Within TASK, an O vacancy with added Cl near the interface of orthorhombic HfO<sub>2</sub>(100) on amorphous SiO<sub>2</sub> (0.3 Å into the orthorhombic HfO2 from interface 1) (remark: one site in one model; a metastable level in HSE06; the passivant doesn't stay bonded at the defect; includes a wider rearrangement of the stack; its depth differs with its charge; the same calculation in HSE06 missed its lab check) is found to have a defect charge transition energy (+3/+2) above the valence band edge of orthorhombic HfO<sub>2</sub> of 1.86 eV.
Within DD-RSH-CAM, a vanadium-on-Sb substitution in stibnite Sb<sub>2</sub>S<sub>3</sub> (on the 4c site with 5 S neighbours at a mean 2.70 Å) (remark: this method missed its lab check on levels) is found to have a ZPL (e⁻ capture at q = 0) of 1.08 eV, a relaxation energy for electron capture in charge state 0 of 0.44 eV, an average phonon energy ⟨ħω⟩ for electron trapping at a defect of charge 0 of 30 meV, a lower limit of the Huang-Rhys parameter for electron capture at q = 0 of 14.9, a classical electron capture barrier ΔE<sub>b</sub> (initial charge 0) of 0.23 eV and an E<sub>em</sub> (radiative e⁻ capture, initial charge 0) of 0.64 eV.
Within hybrid DFT (HSE06), Hg on Ga's site in β-Ga2O3 (space group C2/m) (charge +1, spin 1, on the Ga site with 6 O at a mean 2.00 Å, about Cs symmetry, nucleus: O with 3 Ga at 1.89 to 2.08 Å and 1 Hg at 2.20 Å, 2.2 Å from the atom with the most spin, mean of 2 alike) is found to have a Fermi contact hyperfine coupling a<sub>iso</sub> of ¹⁷O of -21.6 MHz, a ¹⁷O anisotropic HFCC A<sub>aniso</sub> (A∥ = A<sub>iso</sub> + 2A_aniso) of -16.8 MHz, a ¹⁷O quadrupolar coupling constant C<sub>Q</sub> of -3.11 MHz, an electric field gradient asymmetry parameter of 0.71, a Voronoi spin population of the atom of 0.192 electrons and a N<sub>s</sub>↑ − N<sub>s</sub>↓ in the atom's PAW sphere of 0.007 electrons.
the gas-phase reaction MoOCl4 + SiCl(OSiH3)3 → Mo(OSi(OSiH3)3)Cl5 (second reactant: a molecular model of a chloride; surface modeled: silica) was studied in transition-state theory with Eckart tunneling on PBE0-D3(BJ)//ωB97X-D3(BJ) (remark: not checked against measurements), where its log10 of the high-pressure-limit rate constant (cm³ molecule⁻¹ s⁻¹) at 100 °C equals -32.4, its log10 of the high-pressure-limit rate constant (cm³ molecule⁻¹ s⁻¹) at 200 °C equals -29.1, its log10 of the high-pressure-limit rate constant (cm³ molecule⁻¹ s⁻¹) at 300 °C equals -26.9 and its log10 of the high-pressure-limit rate constant (cm³ molecule⁻¹ s⁻¹) at 400 °C equals -25.4.
Within r2SCAN+rVV10//rev-vdW-DF2, the reaction AlCl3* → AlCl2* + Cl* on Al-terminated θ-CuAl2(001) precovered with 2.2 acac per nm² (1.83 nm² cell, acac: acetylacetonate) (remark: the same calculation in rev-vdW-DF2 missed its lab check on clean surfaces' barriers; the saddle has no imaginary mode on a rigid slab; the surface itself rearranges; counts from the reactant's rearranged layer; the top may be too high, as its layer is in a higher form than the reactant's) is found to have an energy of the activated complex relative to the reactant in the gas phase of -1.43 eV.
Within DFT (r2SCAN), the Si-Mg pair (Si<sub>C</sub>–Mg<sub>C</sub>) in diamond (C) (in its lowest form at each charge) is found to have a relaxation volume ΔV<sub>rel</sub> of the +1 charge state, Fermi energy at the valence band edge of 16.0 Å^3, a ΔV<sub>rel</sub> (q = +1, E<sub>F</sub> = E<sub>C</sub>) of 16.8 Å^3, a minimum dE_f/dε over defect orientations for biaxial tensile strain in the (001) plane, q = +1, E<sub>F</sub> at the VBM of -854 meV/%, an upper bound over defect orientations of the formation energy change per unit tensile biaxial strain in the (001) plane, charge +1, Fermi level at VBM of -777 meV/%, a lowest slope of formation energy vs. tensile strain among defect orientations, uniaxial stress along [110], charge +1, Fermi level at the valence band maximum of -577 meV/% and a maximum strain derivative of the defect formation energy over orientations, uniaxial tension along [110], charge state +1, Fermi level at the VBM of -229 meV/%.
a single Mo adatom on bare β-Si3N4(0001) was studied in r2SCAN+rVV10 (remark: the surface is metastable, as it has a lower form), where its adatom–N bond length (shortest) at the most stable site equals 2.01 Å, its height above the topmost atom of the clean surface at the most stable adsorption site equals 0.34 Å, its Bader charge at the preferred adsorption site equals 1.43 e and its absolute Hirshfeld spin moment of the adatom at its most stable site equals 2.12 μB.
interstitial O near the HfO<sub>2</sub>/GaN(0001) interface (4.4 Å into the amorphous HfO2 from interface 2, the N face, (000-1), of GaN against HfO2, bonded to 3 Hf + 1 O at charge 0, bonded to 4 Hf at charge -2) was studied in TASK (remark: one site in one model; includes a wider rearrangement of the stack; not converged with the cell's size; the same calculation in HSE06 missed its lab check), where its thermodynamic charge transition level ε(0/-2) referenced to the GaN valence band maximum equals 0.45 eV.
An O atom (bonded to 2 In, 1 Ga and 1 Zn; 3.94 Å from the defect) at an O vacancy with one H 2.7 Å away (charge -1; as H on metal; the missing O was bonded to 1 In and 3 Zn; the metals nearest to the vacant site are Zn at 1.6 Å, Zn at 1.8 Å, In at 2.0 Å, Zn at 2.2 Å and Zn at 3.1 Å) in amorphous indium gallium zinc oxide with an atomic ratio of In:Ga:Zn = 5:1:6 was studied in DFT (r2SCAN) (remark: not checked against measurements; a learned potential made the glass; it may ionize in a larger cell; metals trap two of the electrons, and in HSE06 such forms are almost never as stable as charge +1; without the cell's charged background, about 0.2 eV higher per unit of positive charge; with the core hole its sign may differ), where its initial-state O 1s core-level binding energy shift relative to the O average in the defect-free film equals 0.07 eV and its initial-state oxygen 1s core-electron binding energy minus that of the same atom without the defect equals -0.01 eV.
Within HSE06 on r2SCAN geometries, an In atom (bonded to 6 O; 3.75 Å from the defect) at an O vacancy holding two H (charge +2; as one H on metal and a hydroxyl; the missing O was bonded to 4 In; nearest metals In at 2.1 Å, In at 2.1 Å, In at 2.4 Å, In at 2.6 Å and In at 3.5 Å) in amorphous In2O3 (remark: such values missed their lab check, which had only other elements; a learned potential made the glass) is found to have a ¹¹⁵In nuclear quadrupole coupling constant (C_Q) of -331 MHz.
Within DFT (r2SCAN), cubic ZnS (F-43m) doped with Cl on 3.12% of the S sites (8.0×10²⁰ cm⁻³) (periodic array of neutral dopants, at the undoped r2SCAN lattice) (remark: not checked against measurements) is found to have a difference in Fermi level depth in the conduction band (with SOC minus without, undoped host, rigid bands, equal electron count) of -0.001 eV.
Within PBEsol ΔSCF on r2SCAN+rVV10 geometries, a C atom (in C2H5; bonded to 2 H and C, and to Si of the surface) of reacted ZnEt2 (split into C2H5Zn (on Ge and O) and C2H5 (on Si)) on Si0.5Ge0.5(100), with OH on each dimer's Si and H on its Ge, on alternate sides of the row (coverage 0.82 per nm²) (remark: its lab check passed, but had no case like this; one random arrangement of the alloy; other products may be lower) is found to have an E<sub>B</sub>(C 1s) (adsorbate-free surface E<sub>vac</sub> = 0, calibrated to one experimental line) of 288.46 eV.
Within PBEsol ΔSCF on r2SCAN+rVV10 geometries, an O atom (in C11H18OTi; bonded to C and Ti) of the adsorbed product of the step O-H* + O-Ti(C5Me5)(OMe)2* → (O)2Ti(C5Me5)(OMe)* + MeOH (earlier: Ti(C5Me5)(OMe)3 binds at O-H and loses OMe as MeOH) on hydroxylated anatase TiO2(001), with 4.7 terminal OH per nm² (coverage 0.78 per nm²) (remark: not checked against measurements; the real surface's full reconstruction is left out; the product may have lower forms) is found to have a core-level O 1s binding-energy shift (relative to O bonded to C and Ti in gaseous Ti(C5Me5)(OMe)3) of 0.58 eV.
Within HSE06 on r2SCAN+rVV10 geometries, monoclinic (P21/c) ZrO2 with Ba on 6.25% of the cation sites and Nb on 12.5% of the cation sites (stress-free, one quasi-random Zr26Nb4Ba2O64 cell) (remark: not checked against measurements) is found to have a calculated bandgap (counting any defect levels) of 4.2 eV.
The O-H pair (O<sub>i</sub>–H<sub>i</sub>) in hexagonal La<sub>2</sub>O<sub>3</sub> (space group P-3m1) (charge +1, at a 6-fold site of O, C1 symmetry, local vibrational mode: the 3rd highest of 4, mainly a stretch of O-O) was studied in DFT (r2SCAN) (remark: its lab check passed, but had no case like this), where its harmonic ¹⁶O → ¹⁸O isotope shift for the defect O atom equals -25.3 cm^-1 and its Δω<sub>harm</sub> (¹⁶O → ¹⁸O, one O at 1.46 Å from the defect O) equals -26.1 cm^-1.
Within r2SCAN on HSE06 geometries, interstitial Ni (Ni<sub>i</sub>) in α-Al<sub>2</sub>O<sub>3</sub> (charge +1, spin 1/2, about Ci symmetry) is found to have a total net spin on aluminum atoms of -0.01 electrons, a total net spin on nickel atoms of 0.88 electrons and a total net spin on oxygen atoms of 0.13 electrons.
Within hybrid DFT (HSE06), N_O in amorphous In-Ga-Zn-O (In:Ga:Zn = 1:1:2) (mean over sites) (remark: a learned potential made the glass; not checked against measurements, and a related check on crystals missed) is found to have a ΔE for filling V_O with ½N<sub>2</sub> (q = +2 → -1, E<sub>F</sub> = E<sub>CBM</sub>, negative if favorable) of -0.18 eV.
Within PW6B95-D3(BJ)//ωB97X-D3(BJ), the reactant complex of the gas-phase oxidative addition Rh(acac) + SiHCl3 → RhH(SiCl3)(acac) (triplet; acac: acetylacetonate) (remark: not checked against measurements; a ground state's spin is unsure) is found to have a H(298 K) − ΣH(free reactants, 298 K) of -80.8 kJ/mol.
Within DFT (LDA), La/K co-doped perovskite BaZrO<sub>3</sub> (1 La_Ba + 1 K_Ba per 8 f.u.) (lowest arrangement found, stress-free, space group P-4m2, pseudocubic axes a ≤ b ≤ c) (remark: the same calculation in PBEsol on the r2SCAN+rVV10 structure missed its lab check) is found to have an ion-clamped dielectric constant in the a direction of 4.90, a high-frequency dielectric constant along b of 4.90 and a high-frequency dielectric constant along c of 4.97.
Within DFT (r2SCAN), a Zn atom (bonded to 4 O; 3.08 Å from the defect) at an O vacancy holding one H (charge -1; as H on metal; the missing O was bonded to 2 In and 2 Zn; nearest metals Zn at 1.5 Å, In at 1.7 Å, Zn at 2.1 Å, In at 2.5 Å and In at 3.5 Å) in amorphous indium gallium zinc oxide with an atomic ratio of In:Ga:Zn = 2:1:3 (remark: such values missed their lab check; a learned potential made the glass; it may ionize in a larger cell; metals trap two of the electrons, and in HSE06 such forms are almost never as stable as charge +1) is found to have a ⁶⁷Zn quadrupolar coupling constant C_Q of -21.3 MHz and a quadrupolar asymmetry parameter η<sub>Q</sub> of 0.38.
gaseous Hf(SH)4 (name: tetrakis(sulfanyl)hafnium) was studied in binary-encounter-Bethe (BEB) theory on G0W0 levels//ωB97X-D3(BJ) (remark: not checked against measurements), where its total electron-impact ionization cross section Q<sub>ion</sub>(12 eV) equals 1.45 Å², its total electron-impact ionization cross section Q<sub>ion</sub>(15 eV) equals 4.94 Å², its total electron-impact ionization cross section Q<sub>ion</sub>(20 eV) equals 10.4 Å², its total electron-impact ionization cross section Q<sub>ion</sub>(30 eV) equals 17.0 Å², its total electron-impact ionization cross section Q<sub>ion</sub>(50 eV) equals 21.2 Å² and its total electron-impact ionization cross section Q<sub>ion</sub>(70 eV) equals 21.3 Å².
V_Si + H near the SiO<sub>2</sub>/4H-SiC interface (polar faces) (0.7 Å into the 4H-SiC from interface 1, the Si face, (0001), of 4H-SiC against SiO2) was studied in HISS (remark: one site in one model; a broken-symmetry spin state; the same calculation in HSE06 missed its lab check), where its ε(-1/-2) − E<sub>VBM</sub>, 4H-SiC equals 2.38 eV.
Within rev-vdW-DF2, SiHI<sub>2</sub> adsorbed on Si-terminated CoSi<sub>2</sub>(111) precovered with 9.0 Cl per nm² (1.12 nm² cell) (remark: this method missed its lab check on clean surfaces; may include a further rebuilding of the surface) is found to have an energy of formation from HI(g), SiH<sub>4</sub>(g) and H<sub>2</sub>(g) of -0.40 eV.
Within LAK on r2SCAN geometries, an In atom (bonded to 6 O; 3.26 Å from the defect) at interstitial H (charge -1; as a hydroxyl; nearest metals Zn at 2.5 Å, In at 2.7 Å, In at 2.9 Å, In at 2.9 Å and In at 3.1 Å) in non-crystalline In-Zn oxide of metal composition In:Zn = 5:1 (remark: such values missed their lab check, which had only other elements; a learned potential made the glass; it may ionize in a larger cell; metals trap two of the electrons, and in HSE06 such forms are almost never as stable as charge +1; includes a lasting rearrangement of the glass) is found to have a ¹¹⁵In nuclear quadrupole coupling constant (C_Q) of -213 MHz.
Within one-shot HSE06 on r2SCAN+rVV10 orbitals and geometries, a free-standing GeO<sub>2</sub>(110) thin film (rutile, P42/mnm, 6 cation layers) (2×1 cell, bare, doped with 2 La for Ge and 1 O vacancy per 36 Å² cell, dopants in the second cation layer) (remark: not checked against measurements; the k-mesh can miss a band edge) is found to have an IP (surface near the dopants) of 7.49 eV, an ionisation potential of the surface furthest from the dopants of 9.07 eV, an EA (surface nearest the dopants) of 4.52 eV, a depth of the conduction band minimum below the vacuum level of the far face of 6.10 eV and a calculated bandgap (counting any surface states) of 3.0 eV.
Within harmonic transition-state theory on rev-vdW-DF2, SiH<sub>2</sub>N(CH<sub>3</sub>)<sub>2</sub>* dissociation to N(CH<sub>3</sub>)<sub>2</sub>* and SiH<sub>2</sub>* on the mixed Ni/Si termination of NiSi(010) (b < a < c setting) (remark: this method missed its lab check on barriers) is found to have a decadic logarithm of the forward rate coefficient in s⁻¹ at 200 °C of 11.1, a decadic logarithm of the forward rate coefficient in s⁻¹ at 300 °C of 11.4, a decadic logarithm of the forward rate coefficient in s⁻¹ at 400 °C of 11.7 and a log10 of the reverse rate constant in s⁻¹ at 300 °C, per site at unit coverages of 9.9.
the first transition state in the aqueous cleavage of the Si-O bond of SiF3-OZr(OH)3 (a cluster model of a silicate of Zr) by HF2⁻ (3 further explicit waters, etchant at 1 mol/L, associative path; at this point: Si-F forms) was studied in B3LYP-D4/C-PCM, where its r(Si–O_leaving) equals 1.574 Å, its magnitude of the imaginary vibrational frequency equals 76 cm^-1, its r(Si–F, forming) equals 2.470 Å and its attack angle relative to the bond to the leaving group equals 82 °.
Within RPBE//rev-vdW-DF2, ligand release Al(CH3CH(CH2)CH3)Cl2* → AlCl2* + CH3CH(CH2)CH3* on the Al-terminated D023 ZrAl3(110) slab (remark: this method puts whole depositions too far uphill) is found to have a Δ<sub>r</sub>E for separately adsorbed species of 0.13 eV.
Within DFT (r2SCAN), interstitial N (N<sub>i</sub>) in IrO<sub>2</sub> (space group P4<sub>2</sub>/mnm) (most stable site, N takes a site of O and pushes that atom out, N next to 1 O, host O displaced off the lattice sites, N taken from N2 gas) (remark: not checked against measurements) is found to have a solution energy without ZPE correction of 4.06 eV and a heat of solution with zero-point correction of 4.12 eV.
An In atom (bonded to 5 O; 3.21 Å from the defect) at an O vacancy holding one H (charge -1; as H on metal; the missing O was bonded to 1 In and 2 Ga; nearest metals Ga at 1.6 Å, In at 1.7 Å, Ga at 2.1 Å, In at 3.5 Å and In at 3.6 Å) in amorphous indium gallium zinc oxide with an atomic ratio of In:Ga:Zn = 4:1:1 was studied in HSE06 on r2SCAN geometries (remark: such values missed their lab check, which had only other elements; a learned potential made the glass; it may ionize in a larger cell; metals trap two of the electrons, and in HSE06 such forms are almost never as stable as charge +1; the sign means little, as η is near 1), where its ¹¹⁵In nuclear quadrupole coupling constant (C_Q) equals 122 MHz.
Within PBEsol on HSE06 geometries, Nb on Si's site in 4H-SiC (space group P63mc) (4H polytype, charge 0, spin 1/2, on the quasi-cubic site of Si, about C1 symmetry, nucleus: Nb with 4 C at 2.02 to 2.12 Å, part of the defect and with the most spin) (remark: not checked against measurements; not fully relaxed) is found to have a ⁹³Nb quadrupolar coupling constant (C<sub>Q</sub>) of -50.6 MHz.
A C atom (bonded to 2 H, N and C, and to W of the surface) of intact adsorbed Hf(NEtMe)4 on clean W(110) (coverage 0.67 per nm²) was studied in PBEsol ΔSCF on r2SCAN+rVV10 geometries (remark: its lab check passed, but had no case like this), where its C 1s binding energy (referenced to the Fermi level, calibrated to one measured line) equals 285.59 eV.